Simulation summary

Q: What does r2SCAN give for a C vacancy near the interface of SiO2 on 4H-SiC(11-20) (in 4H-SiC, 2.2 Å from interface 2, site coordinated by 4 Si) (remark: one site in one model; one charge is only metastable; the defect moves or rebonds away from this site; a charge may be bound only by the small cell; the same calculation in HSE06 missed its lab check)?
A: The thermodynamic charge-state transition energy (0/-1) measured from the valence band top of 4H-SiC is 3.04 eV and the thermodynamic charge-state transition energy (-1/-2) measured from the valence band top of 4H-SiC is 2.69 eV.